Computed values

* CoNiGa2 (P4/mmm): PBEsol+SOC magnetic moment 0.17 μB per atom